silicon (100) (clean p(2×2) asymmetric-dimer starting surface, HCl uptake 5.1 nm⁻²), recoil ejection of H from the surface, PKA: H with 1 H–Si bond to the surface, depth from topmost atom: 0.81 Å, direction: outward normal, cell: 1.18 nm², temperature: 0 K by r2SCAN+rVV10 on r2SCAN geometries (remark: the same calculation in r2SCAN missed its lab check on differences between elements' cohesive energies) => E_removal (neutral H to infinite separation, unrelaxed) 3.61 eV
F-modified TiN(100) (11.2 F nm⁻² added to the bare surface), recoil ejection of TiF from the surface, 0.71 nm² cell, 0 K, initial velocity along the outward normal given to the whole TiF unit, which is anchored by 5 Ti-N bonds and whose Ti sits 1.76 Å below the top atom by RPBE on r2SCAN geometries (remark: not checked against measurements) => unrelaxed binding energy of TiF (cost of removal as a neutral unit, all atoms fixed) 7.33 eV
(001)-oriented fluorinated monoclinic HfO₂ with 7.6 bridging F per nm², then modified by 0.9 exchanges per nm² of O for 2 F, recoil ejection of HfF from the surface, outward normal kick, whole HfF moiety with shared ligands, anchored by 5 Hf-O, 1 Hf-F and 1 F-Hf bonds, Hf 2.23 Å below the highest atom, 1.06 nm² cell, 0 K by HSE06 on r2SCAN geometries (remark: not checked against measurements) => unrelaxed binding energy of HfF (cost of removal as a neutral unit, all atoms fixed) 21.66 eV
initially bare Mo(100), then modified (added Cl: 20.2 per nm²), recoil ejection of Cl from the surface, kick along the outward normal to the Cl atom, which has 1 Cl-Mo bond to the surface and lies 2.27 Å below the highest atom, 0.79 nm² cell at 0 K by RPBE on r2SCAN geometries (remark: the same calculation in r2SCAN missed its lab check on differences between elements' cohesive energies) => E_removal (neutral Cl to infinite separation, unrelaxed) 3.23 eV
monolayer of MoS2, then modified (S replaced by 2 O: 2.9 per nm²), recoil ejection of O from the surface, PKA: outermost O with 1 O–Mo bond to the surface, direction: outward normal, cell: 1.40 nm², temperature: 0 K by PBEsol on r2SCAN geometries (remark: not checked against measurements) => E_removal (neutral O to infinite separation, unrelaxed) 7.33 eV
α-cristobalite SiO2(101) with 4.9 F per nm², recoil ejection of SiF from the surface, kick 50° from the outward normal at a random open azimuth to the group SiF as a whole, which has 3 Si-O bonds to the surface and whose Si lies 1.45 Å below the highest atom, 1.63 nm² cell at 0 K by DFT-r2SCAN (remark: not checked against measurements) => unrelaxed binding energy of SiF (cost of removal as a neutral unit, all atoms fixed) 16.16 eV
germanium (100) (clean p(2×2) asymmetric-dimer starting surface, HCl uptake 0.8 nm⁻²), recoil ejection of H from the surface, PKA: H with 1 H–Ge bond to the surface, depth from topmost atom: 0.52 Å, direction: outward normal, cell: 1.28 nm², temperature: 0 K by DFT-r2SCAN (remark: this method missed its lab check on differences between elements' cohesive energies) => E_removal (neutral H to infinite separation, unrelaxed) 3.14 eV
fluorinated bixbyite-type In₂O₃(111) with a bridging F density of 3.4 nm⁻², recoil ejection of F from the surface, θ = 50° from the outward normal, φ random over open azimuths, highest atom F with 2 F-In surface bonds, 1.78 nm² cell, T = 0 K by RPBE on r2SCAN geometries (remark: not checked against measurements) => E_removal (neutral F to infinite separation, unrelaxed) 4.61 eV